Computed values

With harmonic transition-state theory on RPBE//rev-vdW-DF2, we obtain for the reaction MoCp2* + O* → Mo(cyclo[CCHCHCHCH])(Cp)* + OH* on Mo(111) a 200 °C forward rate constant per site at unit coverages, log10(k/s⁻¹) of 4.0, a 300 °C forward rate constant per site at unit coverages, log10(k/s⁻¹) of 5.6 and a 400 °C forward rate constant per site at unit coverages, log10(k/s⁻¹) of 6.8.
Calculations on the reaction Ru(CH3C(CH)CHC(CH2)CH3)* → Ru* + CH3C(CH)CHC(CH2)CH3* on Ru(10-15) with harmonic transition-state theory on RPBE//rev-vdW-DF2 (remark: the barrier may be far too high, as the path may not begin at the reactant's lowest pose) yield a log10(kf/s⁻¹) at 200 °C of -1.6, a log10(kf/s⁻¹) at 300 °C of 1.0, a log10(kf/s⁻¹) at 400 °C of 2.9 and a log10(k_rev/s⁻¹) at 300 °C, per site at unit coverages of 6.7.